First-principles data

MACE-MPA-0 (machine-learned potential) run on DyPdCu3Au (R3m) finished: c44 = 41.59 GPa, Hill-averaged Poisson ratio = 0.342, polycrystalline longitudinal sound velocity = 3.712 km s⁻¹, polycrystalline shear wave velocity = 1.820 km s⁻¹, Debye temperature from elastic wave velocities = 241.3 K